Li2PbHfSe4 (#25) by revPBE => hole mass (harmonic mean over directions) 0.540 m_e
NaMg4LaSb4 (#10), on the lattice of NaMg4LaBi4 by r2SCAN meta-GGA => hole mass (harmonic mean over directions) 0.271 m_e